Relaxed structures from a DFT study of S on P's site at the perfect screw dislocation in InP (F-43m)

They can include metastable forms and reference structures, such as a clean host or a free molecule. Learned potentials proposed many of the starting structures, and made any amorphous part.

The defect in the dipole's cell (In288P287S, charge -1), relaxed in r2SCAN:
576
Lattice="22.1075 -20.4519 2.0873 21.4886 20.4519 -2.0897 0 0 16.707" pbc="T T T"
In 31.323 10.65 -1.006
P 14.399 9.72 -0.801
P 28.891 9.875 -0.782
In 14.394 7.167 -0.709
P 26.486 6.444 -0.597
P 21.653 9.803 -0.566
In 16.807 10.589 -0.639
In 24.062 10.677 -0.606
P 16.808 13.142 -0.602
In 26.463 14.112 -0.628
P 19.254 6.372 -0.544
In 21.66 7.248 -0.52
P 24.055 13.235 -0.532
In 19.21 14.022 -0.507
In 19.281 3.821 -0.384
P 19.191 16.572 -0.337
In 21.584 17.461 -0.315
In 42.371 0.411 0.043
P 21.492 20.005 -0.004
In 6.025 0.5 0.114
In 31.2 0.597 0.073
P 26.716 -3.801 0.391
In 14.7 -3.075 0.414
P 5.919 3.039 0.421
In 29.15 -3.073 0.525
In 37.389 3.727 0.476
P 12.349 -4.045 0.742
P 34.982 2.816 0.661
In 8.326 3.852 0.679
P 31.634 -7.237 0.836
In 12.288 -6.564 0.827
P 8.331 6.418 0.781
In 32.557 7.22 0.941
P 10.752 9.781 1.011
P 32.551 9.786 1.042
In 10.749 7.219 1.126
P 9.839 -7.242 1.194
In 34.055 -6.439 1.186
P 34.062 -3.884 1.181
In 13.175 10.6 1.247
In 30.143 3.97 1.32
P 30.11 6.503 1.254
In 27.693 10.709 1.344
P 13.231 2.891 1.376
P 15.618 6.336 1.416
P 27.697 13.272 1.427
P 11.151 -0.612 1.522
In 18.027 7.203 1.527
In 25.283 7.284 1.501
P 18.022 9.758 1.466
P 25.281 9.842 1.473
In 20.429 10.633 1.523
In 15.579 14.009 1.466
In 36.455 -3.031 1.622
In 7.343 -2.875 1.572
P 27.753 2.995 1.596
In 15.629 3.779 1.579
P 22.876 6.407 1.576
P 20.42 13.188 1.581
In 22.824 14.064 1.575
P 4.946 -3.781 1.653
P 20.495 2.963 1.736
In 22.893 3.852 1.736
P 22.794 16.616 1.755
P 36.243 -0.511 2.041
P 25.309 -0.437 2.031
In 13.46 0.384 2.003
In 27.664 0.457 2.012
P 18.197 -0.471 2.111
In 20.586 0.42 2.064
In 38.663 0.36 2.111
In 2.377 0.456 2.095
P 7.24 -0.354 2.179
P 20.802 -17.492 2.425
In 23.2 -16.604 2.424
P 23.097 -3.844 2.384
In 18.282 -3.021 2.384
P 15.884 -3.898 2.527
In 25.501 -2.969 2.459
P 38.628 2.905 2.53
In 4.715 3.879 2.527
P 23.177 -14.049 2.572
In 18.319 -13.275 2.618
In 25.584 -13.181 2.646
In 20.731 -9.834 2.618
P 20.725 -7.274 2.558
In 23.132 -6.398 2.566
P 15.909 -14.151 2.728
P 18.323 -10.71 2.676
P 25.583 -10.622 2.669
P 27.995 -7.195 2.709
In 15.894 -6.455 2.67
P 30.462 -3.803 2.659
In 11.038 -3.019 2.702
In 27.992 -9.75 2.807
P 9.553 3.127 2.84
In 13.487 -9.866 2.898
P 13.49 -7.308 2.929
In 30.422 -6.36 2.885
In 31.304 0.563 2.913
In 33.781 3.748 2.876
P 33.779 6.327 2.974
In 9.486 0.591 3.091
In 32.897 -2.96 3.236
In 31.334 10.659 3.171
P 35.281 -7.302 3.299
In 8.63 -6.33 3.329
P 11.985 6.351 3.266
P 31.344 3.086 3.36
In 11.988 3.78 3.389
In 28.919 7.28 3.401
P 14.385 9.762 3.378
P 28.91 9.843 3.402
P 8.666 -3.755 3.524
In 14.395 7.203 3.47
In 16.799 10.612 3.537
In 26.458 14.103 3.542
P 19.245 6.355 3.632
P 26.508 6.416 3.568
P 21.648 9.794 3.609
In 24.056 10.668 3.572
P 16.79 13.166 3.57
P 24.052 13.225 3.642
P 37.673 -3.895 3.707
P 16.854 2.916 3.715
In 26.543 3.856 3.696
In 21.651 7.238 3.656
In 19.195 14.038 3.671
In 40.066 -3.018 3.844
In 3.702 -2.947 3.787
P 24.132 2.996 3.823
In 19.262 3.799 3.796
P 19.166 16.591 3.842
In 21.563 17.473 3.865
P 29.062 -0.356 3.986
P 39.976 -0.473 4.141
In 16.892 0.38 4.135
In 24.202 0.45 4.141
P 14.454 -0.49 4.249
P 3.536 -0.413 4.172
P 21.819 -0.447 4.153
In 42.364 0.413 4.182
P 21.462 20.019 4.174
In 35.064 0.269 4.3
In 5.906 0.459 4.253
P 32.775 -0.758 4.371
P 24.424 -17.45 4.492
In 19.546 -16.664 4.533
P 19.499 -3.879 4.479
In 21.897 -2.994 4.457
In 19.519 -6.434 4.645
P 26.778 -3.779 4.566
In 14.634 -3.036 4.589
In 29.204 -2.871 4.636
P 5.944 3.022 4.599
P 19.543 -14.101 4.691
P 26.804 -14.017 4.739
In 21.95 -13.219 4.666
P 21.954 -10.658 4.708
In 24.364 -9.781 4.745
P 17.116 -7.31 4.742
P 24.366 -7.22 4.67
In 37.379 3.732 4.679
In 17.116 -9.869 4.779
In 26.778 -6.337 4.767
In 14.705 -13.299 4.857
In 29.212 -13.161 4.922
P 14.713 -10.739 4.941
P 29.215 -10.606 4.911
P 12.194 -3.781 4.891
P 34.99 2.83 4.887
In 8.325 3.971 4.9
P 31.649 -7.23 5.022
In 12.231 -6.377 4.996
P 8.318 6.503 4.97
In 31.637 -9.784 5.143
In 32.555 7.189 5.119
P 10.754 9.803 5.189
P 32.548 9.763 5.214
In 10.756 7.242 5.299
P 9.834 -7.222 5.375
In 34.088 -6.46 5.388
P 34.098 -3.951 5.386
P 30.138 6.379 5.444
In 13.173 10.622 5.45
In 27.685 10.699 5.504
P 13.212 2.828 5.586
In 30.17 3.794 5.566
P 15.61 6.313 5.583
P 18.02 9.754 5.631
P 25.279 9.82 5.641
P 27.679 13.256 5.6
In 7.365 -2.919 5.722
P 22.877 6.399 5.744
In 18.019 7.195 5.699
In 25.289 7.257 5.665
In 20.427 10.634 5.694
P 20.424 13.191 5.747
In 15.58 14.008 5.662
In 22.829 14.071 5.744
P 4.953 -3.796 5.821
In 36.455 -3.042 5.813
P 27.738 3.02 5.803
In 15.613 3.75 5.763
P 20.505 2.961 5.901
In 22.91 3.845 5.894
P 22.807 16.627 5.917
In 9.461 0.555 6.044
In 27.879 0.478 6.1
P 18.2 -0.485 6.2
P 25.454 -0.398 6.231
In 20.584 0.414 6.19
P 36.459 -0.523 6.282
P 7.123 -0.412 6.304
In 38.801 0.365 6.285
In 2.364 0.458 6.302
In 13.352 0.346 6.434
In 18.268 -3.029 6.539
P 20.794 -17.491 6.589
In 23.192 -16.608 6.591
P 23.127 -3.829 6.566
In 25.536 -2.939 6.611
P 23.183 -14.05 6.743
P 20.735 -7.265 6.742
In 23.144 -6.386 6.742
P 15.872 -3.914 6.658
P 38.667 2.91 6.705
In 4.711 3.881 6.675
In 18.318 -13.268 6.8
In 25.589 -13.171 6.821
P 25.592 -10.613 6.843
In 20.735 -9.826 6.798
In 15.889 -6.47 6.828
P 30.461 -3.742 6.822
P 15.914 -14.145 6.923
P 18.328 -10.703 6.861
P 28.012 -7.185 6.879
In 13.479 -9.876 7.034
In 28.005 -9.744 6.976
P 13.477 -7.315 7.024
In 30.43 -6.299 7.045
P 9.542 2.991 6.967
In 11.041 -3.13 7.132
In 33.736 3.708 7.086
P 33.768 6.306 7.162
P 33.041 -0.406 7.276
In 31.324 10.639 7.34
In 32.891 -2.906 7.382
P 11.97 6.346 7.435
P 35.275 -7.279 7.532
In 8.607 -6.354 7.516
In 11.94 3.781 7.538
In 28.91 7.282 7.527
P 14.401 9.725 7.54
P 11.149 -0.613 7.612
In 14.394 7.172 7.639
P 28.899 9.84 7.559
P 8.614 -3.794 7.735
P 31.334 2.944 7.663
P 26.503 6.418 7.747
In 16.807 10.593 7.711
In 24.063 10.674 7.737
P 16.809 13.146 7.744
In 26.462 14.113 7.717
P 19.256 6.371 7.803
In 21.663 7.245 7.825
P 21.654 9.801 7.78
P 24.055 13.233 7.814
In 19.209 14.026 7.845
P 37.667 -3.898 7.913
P 16.888 2.928 7.89
In 26.531 3.857 7.9
In 40.056 -3.017 8.042
In 3.717 -2.931 7.952
P 24.118 2.998 8
In 19.284 3.82 7.96
P 19.191 16.578 8.01
In 21.584 17.466 8.036
P 3.621 -0.393 8.345
P 21.782 -0.438 8.315
P 28.957 -0.399 8.295
In 17.101 0.401 8.299
In 24.182 0.448 8.267
P 21.493 20.012 8.339
P 14.769 -0.536 8.396
P 39.983 -0.473 8.376
In 35.116 0.297 8.44
In 42.362 0.417 8.385
In 6.02 0.502 8.464
P 19.481 -3.868 8.648
In 21.884 -2.985 8.618
P 24.416 -17.444 8.665
In 19.567 -16.648 8.709
P 26.761 -3.798 8.745
In 21.962 -13.214 8.838
P 24.367 -7.225 8.846
In 19.508 -6.425 8.818
In 14.699 -3.077 8.765
In 29.177 -2.908 8.824
In 31.312 0.506 8.769
P 5.917 3.042 8.772
In 37.416 3.759 8.837
P 19.559 -14.09 8.865
P 26.808 -14.012 8.915
P 21.962 -10.656 8.882
In 24.37 -9.782 8.92
P 17.1 -7.296 8.92
In 26.779 -6.35 8.935
In 14.685 -13.28 9.035
In 17.102 -9.859 8.956
In 8.325 3.855 9.031
In 29.209 -13.135 9.13
P 14.687 -10.707 9.117
P 29.22 -10.581 9.099
P 12.348 -4.048 9.094
P 35.036 2.858 9.073
P 8.331 6.422 9.132
P 31.643 -7.193 9.193
In 12.286 -6.568 9.178
In 31.645 -9.759 9.321
In 32.562 7.224 9.284
P 10.752 9.787 9.36
P 32.554 9.792 9.394
P 9.839 -7.251 9.544
In 10.748 7.222 9.477
In 34.045 -6.338 9.57
P 34.013 -3.764 9.628
P 30.115 6.514 9.617
In 13.18 10.59 9.591
P 13.232 2.889 9.726
In 30.142 3.978 9.686
In 27.695 10.708 9.672
P 15.621 6.331 9.759
In 25.286 7.282 9.832
P 18.027 9.754 9.812
P 25.283 9.841 9.815
P 27.697 13.271 9.769
In 15.593 13.99 9.826
In 7.342 -2.875 9.922
P 11.151 -0.614 9.874
In 15.63 3.775 9.925
P 22.878 6.405 9.92
In 18.03 7.199 9.875
In 20.433 10.63 9.87
P 20.425 13.185 9.928
In 22.829 14.063 9.922
P 4.945 -3.78 10
In 36.442 -3.044 10.006
P 27.751 3.024 9.991
P 20.495 2.964 10.08
In 22.895 3.849 10.067
P 22.798 16.616 10.102
In 27.712 0.457 10.32
P 25.334 -0.414 10.411
In 13.46 0.382 10.353
In 20.591 0.419 10.396
In 2.379 0.459 10.443
P 18.2 -0.47 10.456
P 36.378 -0.512 10.488
P 7.237 -0.354 10.528
In 38.763 0.391 10.495
P 23.103 -3.837 10.733
In 18.284 -3.019 10.731
P 20.806 -17.485 10.769
In 23.203 -16.599 10.772
In 25.506 -2.951 10.775
P 23.183 -14.042 10.922
P 20.731 -7.265 10.91
In 23.138 -6.391 10.911
P 15.885 -3.896 10.878
P 38.671 2.932 10.885
In 4.716 3.881 10.878
In 18.333 -13.257 10.97
In 25.59 -13.172 10.997
P 18.332 -10.695 11.028
P 25.594 -10.611 11.021
In 20.739 -9.824 10.968
In 15.895 -6.452 11.021
P 30.462 -3.731 11.037
P 15.929 -14.124 11.085
P 28.011 -7.17 11.062
In 11.038 -3.02 11.053
In 13.488 -9.86 11.248
In 28.003 -9.729 11.158
In 30.433 -6.304 11.236
P 9.552 3.124 11.19
In 33.806 3.802 11.216
P 13.491 -7.303 11.281
P 33.785 6.37 11.335
In 9.484 0.589 11.441
In 31.335 10.674 11.517
P 35.296 -7.312 11.633
In 31.236 0.662 11.6
P 11.986 6.344 11.614
In 8.629 -6.329 11.676
In 11.988 3.774 11.739
In 28.897 7.328 11.73
P 14.396 9.741 11.717
P 28.903 9.882 11.747
In 32.861 -2.979 11.795
P 31.354 3.2 11.782
In 14.401 7.185 11.817
P 8.665 -3.754 11.873
P 26.493 6.454 11.923
In 16.808 10.595 11.889
In 24.059 10.668 11.917
P 16.807 13.148 11.923
In 26.461 14.103 11.889
In 26.505 3.9 12.035
P 19.245 6.354 11.982
In 21.652 7.237 12
P 21.65 9.793 11.958
P 24.054 13.225 11.991
In 19.21 14.026 12.024
P 37.7 -3.913 12.063
In 3.706 -2.946 12.136
P 16.852 2.917 12.065
In 19.261 3.798 12.141
In 40.089 -3.023 12.202
P 24.108 3.012 12.176
P 19.187 16.579 12.194
In 21.581 17.468 12.219
P 40.032 -0.477 12.522
P 3.535 -0.412 12.522
P 21.792 -0.446 12.503
P 29 -0.348 12.451
In 16.893 0.381 12.481
In 42.41 0.417 12.548
In 24.159 0.466 12.468
P 21.482 20.013 12.544
P 14.455 -0.489 12.6
In 35.27 0.383 12.641
In 5.906 0.458 12.604
P 24.425 -17.447 12.842
P 19.496 -3.875 12.83
In 21.893 -2.992 12.799
In 19.582 -16.645 12.887
P 26.738 -3.783 12.916
In 14.635 -3.034 12.94
P 19.559 -14.086 13.044
In 21.964 -13.21 13.018
P 24.361 -7.218 13.021
In 19.522 -6.429 12.995
In 29.137 -2.874 12.994
P 32.938 -0.6 13.043
P 5.942 3.02 12.951
In 37.436 3.774 13.023
P 26.804 -14.016 13.092
P 21.959 -10.65 13.06
In 17.123 -9.858 13.131
In 24.369 -9.778 13.096
P 17.119 -7.301 13.095
In 26.772 -6.343 13.115
In 14.717 -13.276 13.206
P 12.195 -3.775 13.244
P 35.035 2.898 13.23
In 29.212 -13.163 13.274
P 14.718 -10.72 13.294
P 29.213 -10.607 13.264
In 12.233 -6.37 13.348
In 8.324 3.965 13.252
P 8.316 6.496 13.322
P 31.64 -7.234 13.371
In 31.635 -9.795 13.495
In 32.548 7.232 13.463
P 10.757 9.785 13.536
In 10.756 7.226 13.65
P 32.548 9.797 13.568
P 9.835 -7.209 13.726
In 34.095 -6.551 13.728
P 34.149 -4.032 13.765
P 30.107 6.499 13.802
In 13.186 10.572 13.794
P 13.213 2.826 13.94
In 30.109 3.952 13.878
P 15.611 6.31 13.939
In 27.679 10.716 13.859
In 25.276 7.279 14.021
P 18.023 9.748 13.989
P 25.274 9.837 13.999
In 20.432 10.627 14.048
P 27.677 13.269 13.956
In 15.594 13.983 14.012
In 7.367 -2.919 14.074
In 15.615 3.747 14.117
P 22.869 6.41 14.1
In 18.022 7.189 14.053
P 20.43 13.184 14.105
In 22.835 14.066 14.099
P 4.955 -3.796 14.172
In 36.502 -3.081 14.166
P 27.703 3.096 14.158
In 22.888 3.858 14.245
P 20.491 2.965 14.256
P 22.813 16.621 14.276
In 9.461 0.554 14.396
In 27.69 0.564 14.376
In 20.564 0.418 14.54
P 18.186 -0.483 14.554
P 36.543 -0.549 14.606
P 25.356 -0.396 14.595
P 7.122 -0.412 14.656
In 38.88 0.385 14.659
In 2.379 0.455 14.663
In 13.354 0.345 14.788
P 20.812 -17.488 14.948
In 23.207 -16.605 14.948
P 23.107 -3.828 14.921
In 18.267 -3.027 14.893
P 15.872 -3.91 15.012
In 25.506 -2.939 14.956
In 4.713 3.876 15.031
P 23.186 -14.048 15.099
P 20.733 -7.261 15.095
In 23.14 -6.386 15.094
P 38.681 2.918 15.059
In 18.337 -13.252 15.151
In 25.591 -13.175 15.177
P 18.333 -10.691 15.214
P 25.586 -10.617 15.197
In 20.741 -9.82 15.15
P 27.991 -7.201 15.233
In 15.892 -6.464 15.181
P 30.406 -3.779 15.177
P 15.93 -14.115 15.274
In 27.999 -9.762 15.332
P 32.91 -0.616 15.302
P 9.542 2.989 15.321
In 13.483 -9.861 15.387
P 13.479 -7.303 15.379
In 30.41 -6.355 15.407
In 33.733 3.764 15.398
In 11.043 -3.127 15.487
P 33.759 6.34 15.505
In 32.859 -3.14 15.736
P 11.97 6.341 15.79
P 35.3 -7.336 15.862
In 8.608 -6.348 15.87
P 31.295 3.034 15.907
In 11.94 3.777 15.893
In 28.884 7.329 15.904
P 11.15 -0.611 15.967
P 8.615 -3.789 16.09
P 37.694 -3.921 16.263
In 3.722 -2.936 16.308
P 16.886 2.931 16.251
In 26.49 3.89 16.261
In 40.08 -3.029 16.389
P 24.092 3.012 16.357
S 28.793 -0.469 16.561
In 35.119 0.307 16.578
In 24.12 0.468 16.637
P 3.627 -0.398 16.707
P 21.742 -0.44 16.674
In 17.1 0.403 16.659
P 14.769 -0.534 16.754
P 39.995 -0.49 16.751
P 24.419 -17.447 17.025
P 19.474 -3.87 17.005
In 21.875 -2.987 16.98
In 19.586 -16.643 17.067
P 19.561 -14.088 17.22
In 21.965 -13.214 17.194
P 21.959 -10.656 17.237
P 24.356 -7.228 17.201
In 19.506 -6.427 17.174
P 26.804 -14.019 17.271
In 17.104 -9.859 17.311
In 24.367 -9.786 17.276
P 17.098 -7.296 17.275
In 26.768 -6.369 17.296
In 14.69 -13.271 17.387
In 29.207 -13.149 17.485
P 14.687 -10.702 17.47
P 29.212 -10.598 17.453
In 31.642 -9.798 17.673
